{"formula": "Tb2O3", "sg": "#164", "case": "+2% (0001) biaxial strain, out-of-plane dimension fixed", "xc": "PBEsol", "shortest Tb–neighbor distance in the first coordination shell [Å]": 2.241}